Computed values

Task: estimate the r2SCAN molecular dynamics result for the recoil ejection of Ga(OH) from the surface of GaN(0001), with OH on three in four of the top Ga atoms and H2O on the rest (kick along the outward normal to the group Ga(OH) as a whole, which has 3 Ga-N bonds to the surface and whose Ga lies 2.34 Å below the highest atom, 1.05 nm² cell at 0 K, one trajectory after a recoil of 11.01 eV).
Answer: vertical displacement of Ga(OH) at 151.3 fs 3.51 Å and vertical displacement of Ga(OH) at 193.3 fs 4.00 Å